| Compound | Symmetry | Case | Theory | Remark | Result |
|---|---|---|---|---|---|
| gaseous TiI2 | - | name: titanium diiodide | B2GP-PLYP-D3(BJ)//ωB97X-D3(BJ) | not checked against measurements; a ground state's spin is unsure; probably a little low, as the bonds to iodine come out too short | VDE of the anion 1.66 eV |
| unsupported (100) thin film of I41/amd anatase TiO₂ with a thickness of 7 metal-atom layers | - | clean surface | PBEsol on r2SCAN+rVV10 geometries | not checked against measurements | specific surface energy (mean of both faces) 0.73 J m⁻²; magnitude of the vacuum potential step across the slab 0.00 eV |
| amorphous In-Ga-Zn-O (In:Ga:Zn = 1:1:2) | - | O atom (bonded to 1 In, 1 Ga and 2 Zn; 3.81 Å from the defect) at an O vacancy holding one H (charge +1; as H on metal; the missing O was bonded to 1 In and 3 Zn; nearest metals Zn at 1.8 Å, In at 2.1 Å, Zn at 2.3 Å, Zn at 2.5 Å and Zn at 3.6 Å) | r²SCAN | not checked against measurements; a learned potential made the glass; without the cell's charged background, about 0.2 eV higher per unit of positive charge; with the core hole its sign may differ | O 1s binding energy shift in the initial-state approximation, relative to the O mean in the pristine film 0.41 eV; initial-state contribution to the O 1s binding energy shift, referenced to the same atom with no defect present 0.23 eV |
| Mg-doped wurtzite ZnO with Mg on 8.33% of cation sites | - | stress-free, single Zn₄₄Mg₄O₄₈ special quasirandom structure, lowest-barrier path found without constraints for polarization reversal in 48 formula units | HSE06 on r2SCAN+rVV10 geometries | not checked against measurements | energy barrier to polarisation reversal, ΔE_b 51.9 meV per formula unit |
| O-site vacancy in amorphous quaternary In–Ga–Zn–O, In:Ga:Zn = 4:2:3 | - | sample #5, 168 atoms | HISS + transition-state theory with r2SCAN prefactors | a learned potential made the glass; not checked against measurements | activation energy for defect diffusion (charge +2, 100–400 °C) 1.73 eV; log10 of the Arrhenius prefactor of the diffusivity in cm²/s for charge +2 between 100 and 400 °C -0.6 |
| wurtzite AlN | P63mc | interstitial Mo, neutral, averaged over directions | r2SCAN + T-matrix and Boltzmann transport | this method missed its lab check | lattice heat conductivity for 1 × 10¹⁷ defects per cubic centimetre at 300 K 343 W/m-K; phonon heat conductivity for 1 × 10¹⁸ defects per cubic centimetre at 300 K 334 W/m-K; κ_lat(300 K) at a defect concentration of 1×10¹⁹ cm⁻³ 271 W/m-K; lattice thermal conductivity (LTC) with 1 × 10^20 defects/cm^3 at T = 300 K 122 W/m-K; lattice thermal conductivity at 300 K for a defect concentration of 1 × 10²¹ cm⁻³ 36.0 W/m-K |
| the reaction TaNI4* + H* → TaNI3* + HI* on N-terminated ε-TaN(10-11) | - | - | rev-vdW-DF2 | this method missed its lab check; only an estimate, as no saddle converged | energy barrier measured from the isolated adsorbed reactants 2.48 eV |
| gas-phase dissociative ionization e⁻ + HfCp2(OMe) → HfCp(OMe) + Cp⁺ + 2 e⁻ | - | - | B2GP-PLYP-D3(BJ)//ωB97X-D3(BJ) | not checked against measurements | 0 K thermochemical limit for the reaction 12.72 eV |
| (101) face of alpha-cristobalite SiO₂ carrying 4.9 hydroxyls per square nanometre as single silanols | - | O atom (bonded to C and Ti; one of 4 alike) of intact adsorbed Ti(OEt)4, adsorbate coverage of 0.61 per nm² | PBEsol ΔSCF on r2SCAN+rVV10 geometries | not checked against measurements | core-level O 1s binding-energy shift (relative to O bonded to C and Ti in gaseous Ti(OEt)4) 0.28 eV |
| Mo(CH₂CHCH₂)₂* → Mo(CH₂CHCH₂)* + CH₂CHCH₂* on Mo(110) | - | - | rev-vdW-DF2 | this method missed its lab check | forward barrier E_a,fwd, referenced to the adsorbed reactant 1.01 eV |
| CH₃N* → CH₂N* + H* on W(110) | - | - | RPBE//rev-vdW-DF2 | not checked against measurements | energy of reaction with all species adsorbed separately -0.11 eV |
| amorphous Al₂O₃ with 7.2×10¹⁴ OH/cm² | - | reaction Mo(CO)6 → Mo(CO)5* + CO at a full inhibitor layer of 1,3-dimethylimidazol-2-ylidene (bound by IMe → IMe*; 0.9 per nm²), cell footprint 1.11 nm² | rev-vdW-DF2//r2SCAN+rVV10 | not checked against measurements; one patch of a glass that a learned potential made; the slab has a lower form | transition-state energy relative to the separated reactants 0.41 eV; reaction barrier from the adsorbed state 1.10 eV; ΔE, separated reactants → adsorbed products -0.18 eV; E(separated products) − E(separated reactants) -0.01 eV |
| cation-deficient wurtzite Al₀.₇₅Sc₀.₂₅N with 2.08% of cation sites vacant to compensate Si on 6.25% of cation sites | - | unstressed, one Al₃₂Sc₁₂Si₃N₄₈ SQS, uniform polarity inversion across the flat-layer hexagonal state | GGA-PBEsol | the same calculation in r2SCAN+rVV10 missed its lab check; real films switch at far lower fields | intrinsic coercive field from the maximum slope of the switching path, forward 15.0 MV/cm; intrinsic coercive field from the maximum slope of the switching path, backward 16.4 MV/cm |
| amorphous In-Ga-Zn-O (In:Ga:Zn = 2:2:1) | - | Ga atom (neighbours O at 1.88, 1.90, 1.97 and 2.12 Å; H at 1.66 Å; nearest metal Zn at 2.74 Å; 1.66 Å from the defect) at interstitial H (charge -1; as H on metal; nearest metals Ga at 1.7 Å, Zn at 1.8 Å, Zn at 2.7 Å, Ga at 3.0 Å and Ga at 3.1 Å) | HSE06 ΔSCF on r2SCAN geometries | not checked against measurements; a learned potential made the glass; usually not the lowest form at this charge; without the cell's charged background, about 0.2 eV higher per unit of positive charge | ΔE_B(Ga 2p) with respect to the pristine-film Ga average -0.17 eV |
| a-In-Ga-Zn-O (In:Ga:Zn = 2:1:2) containing an H_i defect | - | mean over O[2In+2Zn] environments | r²SCAN | a learned potential made the glass; not checked against measurements | ΔE vs the average O site for the +1 charge state -0.01 eV |
| unpassivated Ir(111) surface | - | reaction C5H5* → C5H4* + H* (ligand's decomposition on a metal; following CpH → C5H5* + H), cell cross-section 1.02 nm² parallel to the surface | r2SCAN+rVV10 | not checked against measurements | energy of reaction 0.81 eV; ΔE_r (product at best site found) 0.77 eV |